compound, space group, theory, result
CaMo2O11Se2, No. 2, r²SCAN+rVV10, single-crystal elastic constant C24 7.0 GPa; single-crystal elastic constant C25 3.0 GPa; single-crystal elastic constant C26 4.0 GPa; single-crystal elastic constant C34 23.0 GPa; single-crystal elastic constant C35 -5.4 GPa; single-crystal elastic constant C36 0.1 GPa
Pt6Sr2SiSb, No. 12, r2SCAN, single-crystal elastic constant C11 148 GPa; single-crystal elastic constant C12 85.2 GPa; single-crystal elastic constant C13 88.9 GPa; single-crystal elastic constant C22 173 GPa; single-crystal elastic constant C23 72.6 GPa; single-crystal elastic constant C33 155 GPa
Sc-Pd-Au compound Sc4Pd3Au, No. 166, r2SCAN, single-crystal elastic constant C11 172 GPa; single-crystal elastic constant C12 95.3 GPa; single-crystal elastic constant C13 91.8 GPa; single-crystal elastic constant C33 171 GPa; single-crystal elastic constant C44 37.3 GPa; single-crystal elastic constant C14 -3.4 GPa
aluminum chromium sulfide Al2CrS4, No. 2, r2SCAN, single-crystal elastic constant C24 15.1 GPa; single-crystal elastic constant C25 3.9 GPa; single-crystal elastic constant C26 -8.6 GPa; single-crystal elastic constant C34 16.1 GPa; single-crystal elastic constant C35 18.6 GPa; single-crystal elastic constant C36 -6.1 GPa
Zr-Nb-Au compound Zr2Nb2Au, No. 139, r2SCAN, single-crystal elastic constant C11 220 GPa; single-crystal elastic constant C12 105 GPa; single-crystal elastic constant C13 115 GPa; single-crystal elastic constant C33 176 GPa; single-crystal elastic constant C44 44.8 GPa; single-crystal elastic constant C66 41.0 GPa
VMg2SbO6, No. 146, r2SCAN, single-crystal elastic constant C11 317 GPa; single-crystal elastic constant C12 137 GPa; single-crystal elastic constant C13 116 GPa; single-crystal elastic constant C33 304 GPa; single-crystal elastic constant C44 84.2 GPa; single-crystal elastic constant C14 5.5 GPa
C2H3N, No. 36, r²SCAN+rVV10, single-crystal elastic constant C44 12.9 GPa; single-crystal elastic constant C55 8.3 GPa; single-crystal elastic constant C66 4.8 GPa
C12H11NO3S2, No. 4, r²SCAN+rVV10, single-crystal elastic constant C46 1.1 GPa
Sc-Pt-Zn-In compound ScPtZnIn, No. 216, r2SCAN, single-crystal elastic constant C11 129 GPa; single-crystal elastic constant C12 118 GPa; single-crystal elastic constant C44 67.1 GPa
gold bismuth antimonide AuBi2Sb2, No. 12, r²SCAN+rVV10, single-crystal elastic constant C11 108 GPa; single-crystal elastic constant C12 21.6 GPa; single-crystal elastic constant C13 27.7 GPa; single-crystal elastic constant C22 107 GPa; single-crystal elastic constant C23 65.7 GPa; single-crystal elastic constant C33 86.0 GPa
double perovskite NbAlCa2O6, -, r2SCAN, single-crystal elastic constant C11 328 GPa; single-crystal elastic constant C12 119 GPa; single-crystal elastic constant C13 121 GPa; single-crystal elastic constant C22 324 GPa; single-crystal elastic constant C23 119 GPa; single-crystal elastic constant C33 329 GPa
GeIrSe4, No. 12, r²SCAN+rVV10, single-crystal elastic constant C44 46.6 GPa; single-crystal elastic constant C55 9.7 GPa; single-crystal elastic constant C66 8.9 GPa; single-crystal elastic constant C15 5.5 GPa; single-crystal elastic constant C25 -7.6 GPa; single-crystal elastic constant C35 -22.7 GPa
magnesium cadmium zinc telluride Mg2CdZn2Te5, No. 119, r²SCAN+rVV10, single-crystal elastic constant C11 71.2 GPa; single-crystal elastic constant C12 22.7 GPa; single-crystal elastic constant C13 37.1 GPa; single-crystal elastic constant C33 60.2 GPa; single-crystal elastic constant C44 22.1 GPa; single-crystal elastic constant C66 10.0 GPa
CaUO2(SeO3)2, P-1, r2SCAN, single-crystal elastic constant C44 18.9 GPa; single-crystal elastic constant C55 36.9 GPa; single-crystal elastic constant C66 23.4 GPa; single-crystal elastic constant C14 1.3 GPa; single-crystal elastic constant C15 11.3 GPa; single-crystal elastic constant C16 -2.3 GPa
TbO2H, No. 11, r2SCAN, single-crystal elastic constant C44 46.7 GPa; single-crystal elastic constant C55 55.4 GPa; single-crystal elastic constant C66 83.6 GPa; single-crystal elastic constant C15 5.9 GPa; single-crystal elastic constant C25 9.1 GPa; single-crystal elastic constant C35 -8.6 GPa
Cu-Ag-Au compound Cu3Ag2Au2, No. 12, r2SCAN, single-crystal elastic constant C44 58.8 GPa; single-crystal elastic constant C55 34.4 GPa; single-crystal elastic constant C66 40.4 GPa; single-crystal elastic constant C15 -16.0 GPa; single-crystal elastic constant C25 -2.6 GPa; single-crystal elastic constant C35 14.3 GPa